DFT results

Crystal  Space group  Case  Functional  Remark  Surface energy [J/m2]
ZrSe2S  P21/m  (10-2) surface  r2SCAN+rVV10  -  0.31
Y12FeCo4Pb  Immm  (100) surface  r2SCAN  -  1.06
Cs2SrCdI6  I4/m  (101) surface  r2SCAN+rVV10  -  0.25
Y2(CN2)3  R-3c  (11-20) surface  r2SCAN  -  0.68
Y2Mn3Ge  R-3m  (10-17) surface  r2SCAN  -  1.23
Mo2NiB2  P4/mbm  (310) surface, without spin polarization  r2SCAN  -  3.15
La2Pd3Pb5  Cmc21  (010) surface  r2SCAN  -  0.61
Zn3AuInO5  P3m1  (10-12) surface  r2SCAN  -  1.25
FeNi2Ge3  Pnma  (111) surface  r2SCAN  -  1.46
Nd(CO3)2  C2/c  (11-1) surface  r2SCAN  -  0.31
BiGaO3  Pmc21  (110) surface  r2SCAN  -  0.83
chalcopyrite ZnGeSb2  I-42d  (211) surface  r2SCAN+D4  -  0.70
LiMn6O12  P2/m  (111) surface  r2SCAN  -  0.97
NbV5Au2  P-4m2  (110) surface  r2SCAN  -  2.49
Sc6Ru8Ir8Si7  Fm-3m  (111) surface  r2SCAN  -  1.95
Pb2Ta2O7  Cmc21  (041) surface  r2SCAN  -  0.67
La2Mn2ThP2O4  I4/mmm  (116) surface  r2SCAN  perhaps lowered by a distortion  1.65
B4 MgSe  -  (21-30) surface  r2SCAN  -  0.52
Fe4Be3Si  I4/mcm  (114) surface  PBEsol  -  2.76
Pb2Ni2O7  Fd-3m  (110) surface  r2SCAN  -  0.72
MgGaCl3  R-3c  (10-10) surface  r2SCAN  -  0.19
V2O5  C2/m  (201) surface  r2SCAN  -  0.16
Sr3N2  R-3c  (01-15) surface  r2SCAN  -  0.79
LaMgCu4  F-43m  (210) surface  r2SCAN  -  1.26
Bi2UO6  Immm  (110) surface  r2SCAN  perhaps lowered by a distortion  0.44
Pt3AlO2  P-3m1  (01-12) surface  r2SCAN  -  1.54
FeBe3H4  P-43m  (310) surface, no spin  PBEsol  perhaps lowered by a distortion  1.11
BaSrNi2O4  I4/mmm  (112) surface  r2SCAN  -  0.65
K3VO4  I-42m  (100) surface  r2SCAN  perhaps lowered by a distortion  0.36
MoCr2Mn2  I4/mmm  (001) surface  r2SCAN+rVV10  -  2.76
RuRe2O6  Pbcn  (310) surface  r2SCAN  -  1.60
Rb2SCl4  I4/mmm  (211) surface  r2SCAN+rVV10  -  0.23